Q: What does DFT-r2SCAN give for the H-Cl pair (H(i)–Cl(Se)) in zinc blende ZnSe (charge 0, atom: Se with 4 Zn at 2.44 to 2.47 Å, 4.0 Å from the defect)?
A: The Bader charge of Se (ground state) is -0.80 e and the change in the Bader charge of Se (from the perfect crystal) is 0.00 e.

Q: What does DFT-r2SCAN give for the Ta-O pair (Ta(W)–O(Se)) in 2H-tungsten diselenide in P63/mmc, #194 (2H structure, lattice parameters fixed at measured values, net charge -1)?
A: The Bader charge of Se (mean over 2 atoms 4.2 Å from the defect's centre) is -0.56 e and the Bader charge of W (mean over 2 atoms 4.2 Å from the defect's centre) is 1.07 e.